HSE gives monoclinic Cs₂Rb₄OTe₂ (#12) (remark: doubtful: it includes the strain energy of another functional's geometry) a mixing energy relative to Cs₆OTe₂ and Rb₆OTe₂ in the P-3m1 structure of 5.357 meV/atom.